Calculated properties

| Crystal | Symmetry | Case | Theory | Result |
|---|---|---|---|---|
| Bi2MgO6 | P42/mnm, No. 136 | In_Mg center, 12.5% In doping | r²SCAN+rVV10 | calculated occupied-unoccupied gap 0.000 eV |
| Sn3Ge9Si2 | P1, No. 1 | neutral v_Ge center (site 2 of 9), 28-atom supercell, elemental reference states | PET-MAD-S 1.6 (machine-learned potential) | formation energy E_f 2.17 eV |
| CdHg4SeTe4 | Imm2 | (010) surface, 9.1 Å film | LDA | IP 5.20 eV |
| Pt2ScLaGe2(10-10) surface | P-3m1, No. 164 | 7.6 Å thick film | r2SCAN | work function 4.63 eV |